formula & symmetry & case & theory & remark & result \\
\hline
NbFeSb & F-43m & As on Sb's site, in the growth that favours it most & r2SCAN with HSE06 band edges & - & formation energy with Fermi level at valence band top (charge 0) 0.52 eV \\
cubic Laves phase YRh2 & - & (1 0 0) face, top layer half a plane of Rh, then Y & r²SCAN & - & surface energy 1.98 J/m2 \\
tetragonal Ga2TeSe4 & I4/m, no. 87 & - & r2SCAN+rVV10 with HSE06 band edges & - & p type limit above valence band 0.33 eV; n type limit below conduction band 0.92 eV \\
orthorhombic CdZn4Te4S & Imm2, no. 44 & N_S & HSE & - & transition level above valence band (0/-1) 0.05 eV; transition level below conduction band (0/-1) 1.97 eV \\
triclinic ZnIn2TeSe3 & P1, no. 1 & F_Te & r2SCAN+rVV10 with HSE06 band edges & - & zero phonon line (electron capture at charge 0) 0.92 eV; relaxation energy (electron capture at charge 0) 0.99 eV; mean phonon energy (electron capture at charge 0) 14 meV; lower bound on the Huang Rhys factor (electron capture at charge 0) 71.1; classical barrier to nonradiative capture (electron capture at charge 0) 0.00 eV \\
monoclinic In2Ti2O7 & C2/m, no. 12 & V_Ti & r2SCAN with HSE06 band edges & further charges may be stable & unpaired electrons (charge -4) 0.00 \\
FeSi-type ruthenium monosilicide & - & V_Si, in the growth that favours it most & r2SCAN with HSE06 band edges & further charges may be stable & formation energy with Fermi level at valence band top (charge -1) 2.04 eV; formation energy with Fermi level at valence band top (charge -2) 2.56 eV; formation energy with Fermi level at valence band top (charge -3) 3.03 eV; formation energy with Fermi level at valence band top (charge -4) 4.00 eV \\
cubic CdZn7Se8 & F-43m, no. 216 & (1 1 0) face, top layer CdZn3Se4, then Se, from the bulk band edges & r²SCAN & - & ionization potential 5.90 eV \\
orthorhombic VTe5 & Cmcm, no. 63 & - & r2SCAN+rVV10 & - & exfoliation energy 17.1 meV/Å²; exfoliation energy 75 meV/atom; layer states at Fermi level 0.13 per eV per atom; layer band overlap 0.22 eV; layer work function 4.49 eV \\
cubic BAs & F-43m & Be on B's site next to a vacancy of As & HSE & Be_B–v_As can rearrange into a lower defect & net spin moment (charge 0) 0 μB \\
monoclinic Ca5Si2N6 & C2/m, no. 12 & V_Si, site 4i at 0.33 0 0.43, in the growth that favours it most & r2SCAN with HSE06 band edges & - & formation energy with Fermi level at valence band top (charge -4) 11.07 eV \\
rhombohedral magnesium orthovanadate & R-3m, no. 166 & Si_V & r2SCAN with HSE06 band edges & further charges may be stable & transition level above valence band (0/-1) 1.38 eV; transition level below conduction band (0/-1) 3.60 eV \\
tetragonal NdRu2P2 & I4/mmm, no. 139 & (1 0 3) face, top layer Ru, then P & r²SCAN & - & outer atoms move out from slab middle (Ru) -0.19 Å \\
triclinic NaPTeO5 & P-1, no. 2 & (1 0 -1) face, top layer Na, then O, from the bulk band edges & r²SCAN & - & ionization potential 4.98 eV \\
L12 Mn3Ge & Pm-3m, no. 221 & (1 1 0) face, top layer half a plane of Mn, then MnGe & r²SCAN & - & moment within spheres of topmost atoms (Mn) 3.98 μB \\
orthorhombic zinc silicon nitride & - & (0 1 0) face, top layer N, then ZnSi, from the bulk band edges & r²SCAN & - & ionization potential 6.54 eV \\
MgMo3S4 & P-1 & S vacancy, site 2i at 0.4 0.21 0.14 & DD-RSH-CAM & - & transition level above valence band (0/-1) 1.35 eV; transition level below conduction band (0/-1) 0.53 eV; transition level above valence band (-1/-2) 1.84 eV; transition level below conduction band (-1/-2) 0.03 eV \\
kappa-phase Zr9Mo4O3 & - & (0001) face, top layer 3 Zr, then Zr3Mo3 & r²SCAN & - & work function 3.30 eV \\
trigonal barium zinc niobate & P-3m1, no. 164 & F_O, site 6i at 0.17 0.83 0.68 & r2SCAN with HSE06 band edges & further charges may be stable & unpaired electrons (charge +1) 0.00; unpaired electrons (charge 0) 1 \\
triclinic Ca2(Se2O5)(SeO3) & P-1, no. 2 & Ca_i & r2SCAN with HSE06 band edges & further charges may be stable & transition level above valence band (+2/+1) 2.13 eV; transition level below conduction band (+2/+1) 2.79 eV; transition level above valence band (+1/0) 2.74 eV; transition level below conduction band (+1/0) 2.18 eV \\
polar orthorhombic hafnium oxide & Pca21, no. 29 & V_Hf–Si_Hf complex & PBE0 & the host may rearrange around Si_Hf–v_Hf(-2); Si_Hf–v_Hf(-4) may not be converged & transition level above valence band (-2/-4) 2.29 eV \\
orthorhombic CaRuO4 & Pbcn, no. 60 & (1 1 1) face, top layer half a plane of O, then O, half a plane of O and 2 O & r²SCAN & - & moment within spheres of topmost atoms (Ru) 0.78 μB \\
monoclinic BiCuMgS3 & P21/m, no. 11 & (1 0 0) face, top layer S, then Mg & r²SCAN & - & tensile surface stress averaged over directions -0.1 N/m \\
wurtzite GaN & P63mc & F on N's site next to Mn on Ga's site & HSE & - & transition level above valence band (+2/+1) 0.70 eV; transition level below conduction band (+2/+1) 2.50 eV; transition level above valence band (+1/-1) 3.06 eV; transition level below conduction band (+1/-1) 0.13 eV \\
trigonal Ba3CaRu2O9 & P-3m1, no. 164 & V_Ca^0, Ca-rich & r²SCAN & - & formation energy 7.78 eV \\
orthorhombic Cu2CdSiTe2Se2 & Fmm2, no. 42 & (0 1 0) face, top layer half a plane of Cu, then Te, from the bulk band edges & r2SCAN+rVV10 & - & ionization potential 5.10 eV \\
Li2PtIn & F-43m & (100) surface, ending in half a plane of LiIn over LiPt & r²SCAN & - & tensile surface stress averaged over directions 0.9 N/m \\
tetragonal MgHgSn2As4 & I-4, no. 82 & Mg_Sn, site 2d at 0 0.5 0.75 & r2SCAN+rVV10 with HSE06 band edges & further charges may be stable & transition level above valence band (0/-2) 0.19 eV; transition level below conduction band (0/-2) 0.27 eV \\
Si2N2O & Cmc21 & C on N's site next to interstitial H & HSE & C_N–H_i(-2) is lower with its parts further apart & binding energy (positive if they attract) (C_N(-1) + H_i(-1) → C_N–H_i(-2)) -0.61 eV \\
monoclinic Al7BN8 & Cm, no. 8 & Be_B & DD-RSH-CAM & further charges may be stable & emission width at 300 K (electron capture at charge 0) 0.73 eV \\
orthorhombic Mg2(BO3)F & Pnma, no. 62 & F_O, site 4c at 0.03 0.25 0.86, in the growth that favours it most & r2SCAN with HSE06 band edges & - & formation energy with Fermi level in mid gap 0.67 eV \\
orthorhombic Zr6GaC4 & Cmcm, no. 63 & (0 2 1) face, top layer Zr, then C, C and ZrGa & r²SCAN & - & work function 3.43 eV \\